Calculated properties

[LAK] PbAl3 [No. 221]: highest zone-centre vibration of the computed cell = 203.7 cm⁻¹
[r2SCAN+SOC] PbSnSe2 [No. 123]: highest zone-centre vibration of the computed cell = 86.56 cm⁻¹
[DFT (PBEsol)] ordered Cs0.5K0.5F [No. 123]: highest zone-centre vibration of the computed cell = 202.0 cm⁻¹
[DFT-LDA] BaSrTi2O6 [Fm-3m]: highest zone-centre vibration of the computed cell = 811.5 cm⁻¹
[DFT (PBE)] ordered AgBr0.25Cl0.75 [No. 221]: highest zone-centre vibration of the computed cell = 151.4 cm⁻¹, energy of mixing from AgBr and AgCl in the Fm-3m structure = 3.434 meV/atom
[DFT (PBEsol)] antifluorite Li2S [Fm-3m]: highest zone-centre vibration of the computed cell = 507.1 cm⁻¹
[DFT-LDA] ordered Hf0.5Zr0.5SiO4 [No. 119]: highest zone-centre vibration of the computed cell = 1029 cm⁻¹, energy of mixing from ZrSiO4 and HfSiO4 in the I41/amd structure = 0.225 meV/atom
[DFT (PBE)] Ga5AlTe3Se3, nanosheet: highest zone-centre vibration of the computed cell = 369.4 cm⁻¹
[DFT (PBEsol)] PbB2C2 [No. 140]: highest zone-centre vibration of the computed cell = 1295 cm⁻¹
[DFT (PBEsol)] GaB3Sb2P2 [No. 35]: highest zone-centre vibration of the computed cell = 634.8 cm⁻¹, energy of mixing from GaB3P4 and GaB3Sb4 in the P-43m structure = 106.4 meV/atom
[DFT (PBE)] Al2PSb [Pmn21]: highest zone-centre vibration of the computed cell = 405.2 cm⁻¹
[PET-MAD-S 1.6+D3(BJ) (machine-learned potential)] BiSb2AsSeTe5 [No. 8]: highest zone-centre vibration of the computed cell = 191.2 cm⁻¹, energy of mixing from BiSb3SeTe5 and BiAs3SeTe5 in the Cm structure = 15.12 meV/atom
[PET-OMAD-S (machine-learned potential)] Sc2YCs6As3Se3 [No. 189]: highest zone-centre vibration of the computed cell = 261.5 cm⁻¹
[DFT (PBEsol)] zincblende Si0.5Ge0.5 [No. 216]: highest zone-centre vibration of the computed cell = 406.0 cm⁻¹
[r2SCAN meta-GGA] WMo2O9 [No. 65]: highest zone-centre vibration of the computed cell = 958.7 cm⁻¹
[Stillinger-Weber (force field)] Zn2TeSe [P-4m2]: highest zone-centre vibration of the computed cell = 313.5 cm⁻¹, energy of mixing from ZnTe and ZnSe in the F-43m structure = 16.90 meV/atom
[DFT (PBE)] Ga2Al2SbAs3 [R3m]: highest zone-centre vibration of the computed cell = 352.4 cm⁻¹
[DFT (PBE)] Mg3CaF8 [No. 221]: highest zone-centre vibration of the computed cell = 458.7 cm⁻¹
[GFN1-xTB (tight binding)] CuAu-ordered Al0.5Ga0.5As: highest zone-centre vibration of the computed cell = 329.2 cm⁻¹, energy of mixing from GaAs and AlAs in the F-43m structure = -30.03 meV/atom
[PBE+D4] B2SbP [P-4m2]: highest zone-centre vibration of the computed cell = 734.2 cm⁻¹, energy of mixing from BP and BSb in the F-43m structure = 141.8 meV/atom
[r2SCAN meta-GGA] Zn6Se3Te2S [P1]: highest zone-centre vibration of the computed cell = 276.7 cm⁻¹, energy of mixing from Zn2SeTe and Zn2SeS in the P2 structure = 12.65 meV/atom
[MACE-MPA-0 (machine-learned potential)] SrTe2O6 [No. 63]: highest zone-centre vibration of the computed cell = 771.9 cm⁻¹
[SevenNet-l3i5 (machine-learned potential)] SnZrPbBaO6 [No. 216]: highest zone-centre vibration of the computed cell = 769.1 cm⁻¹
[MACE-MPA-0 (machine-learned potential)] Al2ScYO6 [No. 155]: highest zone-centre vibration of the computed cell = 748.9 cm⁻¹